LDA (VWN) gives ordered SnS0.5Se1.5 (Pmn21) a calculated energy band gap of 0.54 eV.

HSE06 predicts that a (10-10)-oriented slab of MoSiV (about 12 Å thick, orientation given in the ordered crystal's axes, with hafnium in place of the outermost vanadium) has a calculated energy band gap of 0.00 eV.

B1WC gives Na2LaYTe4 (P2/m) a calculated energy band gap of 2.01 eV.

HSE06 gives the (11-20) facet of BiN2STi4 (P-6m2) (slab thickness = 4.8 Å) a calculated energy band gap of 0.00 eV.

HSE06 gives Al3InP3Sb (Cm) a calculated energy band gap of 1.00 eV.

r2SCAN gives AgCs2NbS4 (Fddd) a calculated energy band gap of 2.52 eV.

r2SCAN gives the (110) surface of Sc3CuO (Cmcm) (6.3 Å film) a calculated energy band gap of 0.00 eV.

HSE06 predicts that Ca4Ir (I41/amd) has a calculated energy band gap of 0.00 eV.

v2-sregTM gives the (100) facet of CdZr (P4/nmm) (slab thickness = 9.2 Å) a calculated energy band gap of 0.00 eV.

r2SCAN gives the (100) surface of Cd4AsSe2I (I-42m) (15.6 Å film) a calculated energy band gap of 1.28 eV.

HSE06 gives the (010) surface of Mg2La3Pt2AuIn (Amm2) (6.6 Å film) a calculated energy band gap of 0.00 eV.

r²SCAN+SOC predicts that the (10-10) facet of AlIn2La6 (P-62m) (slab thickness = 21.9 Å) has a calculated energy band gap of 0.00 eV.